Computed values

PBEsol ΔSCF on r2SCAN geometries predicts that Ta on Hf's site next to Y on Zr's site in HfZrO4 [Pc] (polar orthorhombic phase, Hf and Zr in alternate (001) planes, charge 0, atom: Y with 8 O at 2.19 to 3.05 Å, part of the defect) (remark: such values missed their lab check, which had only other elements) has an Y 3d BE shift referenced to the yttrium-on-hafnium defect with charge -1 of 0.26 eV. r2SCAN ΔSCF predicts that a V_O-Y_Zr pair in monoclinic zirconia [P2₁/c] (charge -1, on the O site with 3 Zr at 2.05 to 2.16 Å, atom: Y with 6 O at 2.16 to 2.38 Å, part of the defect) (remark: such values missed their lab check, which had only other elements) has an Y 3d BE shift referenced to the yttrium-on-zirconium defect with charge -1 of -0.24 eV, an initial-state contribution to the Y 3d core-level shift relative to substitutional Y on the Zr site in charge state -1 of 0.21 eV and a final-state screening term in ΔEB(Y 3d) relative to Y_Zr(q = -1) of -0.45 eV. PBEsol ΔSCF on r2SCAN geometries predicts that a N_O-Ge_Y pair in cubic yttrium oxide [Ia-3] (charge -2, on the Y site with 6 O at 2.28 Å, atom: Y with 5 O at 2.18 to 2.38 Å and 1 N at 2.36 Å, 2.4 Å from the defect) (remark: such values missed their lab check, which had only other elements) has an Y 3d binding energy shift with respect to the corresponding site in the pristine bulk of -0.90 eV and an Y 3d XPS chemical shift vs. the mean of all yttrium sites in the defect-free crystal of -0.93 eV.